Simulation summary

* polar orthorhombic Pca2₁ HfO₂ with Y on an Hf site paired with a vacant O site at the 180° domain wall on (110), with the tetragonal pattern reversed and the polar layers in register, charge +1, defect at (0, 0, 0) and (0.25, -0.25, 0.25) of the non-polar parent's cell, 3-fold O site, one defect per 73 Å² of wall, wall moving with oxygen crossing the cation plane: r2SCAN on r2SCAN+rVV10 geometries (remark: not checked against measurements; depends on the cell's width) pristine-wall migration barrier for the same area of wall 0.283 eV
* amorphous InGaZnO4 (cooled at 3 K/ps), O atom (bonded to 1 In and 3 Zn at 1.93 to 2.16 Å), defect-free, quenched sample 4: LAK on r2SCAN geometries (remark: such values missed their lab check; a learned potential made the glass; the sign means little, as η is near 1) C_Q(¹⁷O) -2.38 MHz
* the reaction Al(N(CH3)2)2* + TiCpCl3* → Al(N(CH3)2)2Cl* + TiCpCl2* on Al-terminated γ-TiAl(110): rev-vdW-DF2 (remark: close to its periodic image, so may depend on the cell's size) length of the breaking Ti-Cl bond in the transition state 3.17 Å, Al–Cl distance in the transition state, forming bond 4.38 Å, magnitude of the TS imaginary frequency with the slab atoms held fixed 58 1/cm, net adsorbate charge at the transition state from Bader analysis -2.22 e, ZPE(TS) − ZPE(reactant state) 0.00 eV
* TaN(101̄1) surface reaction CH₃CH(CH₃)CH₃* → CH₃C(CH₃)CH₃* + H* (ε phase, N-terminated slab): optB88-vdW//rev-vdW-DF2 (remark: not checked against measurements) ΔE of reaction with adsorbates at infinite separation -0.53 eV
* gas-phase abstraction reaction of H atoms with InF₃ to give InF₂ and HF: PW6B95-D3(BJ)//ωB97X-D3(BJ) ΔH_rxn at 298 K -145.7 kJ/mol
* isolated system of one neutral chlorine atom and one neutral bromine atom, lowest electronic state found, relative to the separate atoms: scalar-relativistic r2SCAN (remark: not checked against measurements) interatomic potential at 1.8 Å -0.625 eV, interatomic potential at 2 Å -2.215 eV
* bare wurtzite ZnO(10-10), ordered monolayer of the thiol C18H38S (R-SH → RS* + H*, R = octadecyl, H* on a surface anion), 3.98 molecules per nm², 2 per cell: r2SCAN+rVV10 on rev-vdW-DF2 geometries (remark: not checked against measurements) monolayer formation energy per molecule from the uncoated substrate and the vapor (negative values favorable) -3.47 eV
* Al–Cl bond scission on Al-terminated Al₃Ti(110) (*Al(CH₃CH(CH₂)CH₃)Cl₂ → *Al(CH₃CH(CH₂)CH₃)Cl + *Cl): harmonic transition-state theory on optB88-vdW//rev-vdW-DF2 (remark: the same calculation in rev-vdW-DF2 missed its lab check on barriers) log10 of the forward rate constant in s⁻¹ at 200 °C 10.5, log10 of the forward rate constant in s⁻¹ at 300 °C 10.9, log10 of the forward rate constant in s⁻¹ at 400 °C 11.2, log10 k_b (s⁻¹ per site, unit coverages) at 300 °C 12.5, log10 γ at 300 °C, γ = reaction probability per gas-surface collision 0.0
* lone ruthenium adatom on a pseudomorphic Rh monolayer film on Cu(111): RPBE (remark: the same calculation in r2SCAN+rVV10 missed its lab check on metal adatoms; functionals disagree on its spin; the added element's arrangement is assumed) E_ads (vs. isolated atom, negative = bound) -3.890 eV
* the gas-phase reaction V(OEt)4 → VH(OEt)3 + MeCHO: transition-state theory on PBE0-D3(BJ) (remark: not checked against measurements) log10 k∞ (s⁻¹) at 200 °C -9.6, log10 k∞ (s⁻¹) at 300 °C -5.6, log10 k∞ (s⁻¹) at 400 °C -2.7
* a-Ta₂O₅ (4.7 OH nm⁻²) with adsorbed Mo(CO)₅ formed from Mo(CO)₆ by release of CO, reaction Mo(CO)5* + H2 → Mo(CO)5(H2) (which leaves the surface), 1.27 nm² cell, gas at 10 Pa: transition-state theory on optB88-vdW//r2SCAN+rVV10 (remark: not checked against measurements; one patch of a glass that a learned potential made; the slab has a lower form) Arrhenius activation energy at 250 °C, relative to the adsorbed state 0.75 eV, lg(k/s⁻¹) for the reaction starting from the adsorbed state, 250 °C 5.5, log10 of the rate constant of the reverse reaction in s⁻¹ at 250 °C 10.2, Arrhenius activation energy of the gaseous product's desorption step, 250 °C 0.70 eV, lg(k_des/s⁻¹) for gaseous product desorption, T = 250 °C 11.4, log10 of the reaction probability at 250 °C -6.5
* Ge–O hydrolysis of SiGe oxide by liquid water (cluster model: Ge(OH)₃-OSiH₃), 3 further explicit waters, in pure water, an alternative to the lowest path found, associative path: DLPNO-CCSD(T)/CBS//B3LYP-D4 plus ωB97M-V/SMD solvation (remark: this method missed its lab check) ΔG‡(25 °C, largest rise from reactants or any earlier minimum) 72.1 kJ/mol